First-principles data

| crystal | space group | system | theory | remark | result |
|---|---|---|---|---|---|
| manganese cobalt gallium carbide (Mn2Co4Ga2C) | - | film with its surfaces parallel to the (101) planes, with a thickness of about 8 Å, orientation given in the ordered crystal's own axes | HSE06 | doubtful | electron work function 4.52 eV |
| La3Pd5Si | C2/m | Ag substituting for Pd (12-fold site), 1 in 20 | MACE-MPA-0 (machine-learned potential) | - | substitution energy E_sub 1.07 eV |
| Hf3Pd5 intermetallic | P4/mmm | (110) slab, thickness t = 12.0 Å | PBEsol | - | electronic density of states near the Fermi level (within about 0.2 eV) 0.573 states/eV per atom |
| cobalt gallium germanide (Co3GaGe2) | P6/mmm | neutral Ge-site vacancy (V_Ge), 36 atoms per supercell | EV93 | doubtful | total spin moment per cell 8.018 Bohr magnetons |
| SrV2O6 | C2/m | - | PET-OMAD-S+D3(BJ) (machine-learned potential) | - | bulk modulus 90 GPa |
| Ba2MgAu3Zn4 intermetallic | P-4m2 | neutral Au-site vacancy (V_Au) (4-fold site), relative to the pure elements, supercell of 30 atoms | PET-MAD-S 1.6 (machine-learned potential) | - | formation energy 1.78 eV |
| cesium copper sulfide (CsCu3S2) | P-3m1 | neutral Cs-site vacancy (V_Cs), 36 atoms per supercell | vdW-DF3-opt1 | - | calculated maximum gap around the Fermi energy 1.623 eV; calculated energy gap between occupied and unoccupied states 0.000 eV |
| strontium copper oxide (Sr5Cu2O8) | I4/mmm | neutral O-site vacancy (V_O), 45 atoms per supercell | r2SCAN | doubtful: the moment doesn't fit the electron count, so bands are partly filled on this k-mesh | total spin moment per cell 1.778 Bohr magnetons; maximum spin magnetic moment on a single atom 0.477 Bohr magnetons |
| titanium niobium selenide (TiNbSe) | P4/nmm | nanosheet, layer number N = 1 | LDA (VWN) | - | electronic density of states near the Fermi level (within about 0.2 eV) 0.629 states/eV per atom |
| rubidium lithium arsenide (Rb2LiAs) | Cmcm | (010) slab, thickness t = 8.2 Å | rMS-RPBEl | - | electron affinity χ 0.98 eV |
| cobalt iodide (CoI3) | R-3 | nanosheet, 2 ML | TM | doubtful | me* 7.09 m0 |
| Ag4Cu intermetallic | R-3m | (10-11) slab, thickness t = 9.8 Å | PBEsol | - | electronic density of states near the Fermi level (within about 0.2 eV) 0.269 states/eV per atom |
| Ba2PtCu intermetallic | R3m | (11-20) slab, thickness t = 8.9 Å | HISS | - | electron work function 2.50 eV |
| Ag2MgS4Si | I-42m | neutral Mg antisite on the Si site (Mg_Si), 32 atoms per supercell | r2SCAN0 | doubtful | total spin moment per cell 2 Bohr magnetons |
| hafnium sulfide (Hf2S3) | - | film with its surfaces parallel to the (010) planes, ~11 Å thick | HSE06 | - | calculated VBM–CBM gap 0.00 eV |
| Br6PoRb2 | I4/m | neutral Br-site vacancy (V_Br) (3-fold site), 36 atoms per supercell | r2SCAN+D3(BJ)-ATM | - | total spin moment per cell 1 Bohr magnetons; maximum spin magnetic moment on a single atom 0.375 Bohr magnetons |
| Pt8Pd intermetallic | I4/mmm | (110) slab, thickness t = 11.7 Å | HSE06 | doubtful: it includes the strain energy of another functional's geometry | surface energy γ 2.01 J/m² |
| SrLa2AlO | P2/m | N substituting for O, 1 in 6 | PBEsol | - | substitution energy E_sub 2.85 eV |
| MnGaGe | P4/nmm | Co substituting for Mn, 1 in 8 | PBEsol | doubtful | electronic density of states near the Fermi level (within about 0.4 eV) 0.561 states/eV per atom; electron spin polarization in an energy window around EF -37.88 %; total spin moment per cell 10.4 Bohr magnetons; maximum spin magnetic moment on a single atom 1.751 Bohr magnetons |
| Zr4NiCu intermetallic | I422 | substitutional Hf on the Zr site (Hf_Zr), 1/16 substitution | r2SCAN+SOC | doubtful: it includes the strain energy of another functional's geometry | substitution energy E_sub 0.01 eV |
| NbNiSn intermetallic | P6_3/mmc | - | HISS | - | electronic density of states near the Fermi level (within about 0.4 eV) 0.408 states/eV per atom |
| YUO4 | I41/amd | - | PBEsol | - | a 5.297 Å; c-axis length 10.56 Å |
| Ca3RhCu | Pmmn | (100) surface, 12.6 Å film | HISS | - | calculated VBM–CBM gap 0.00 eV |
| strontium copper bismuth selenide (SrCuBiSe3) | P-1 | neutral Bi antisite on the Sr site (Bi_Sr), 36 atoms per supercell | r2SCAN | - | calculated energy gap between occupied and unoccupied states 0.000 eV |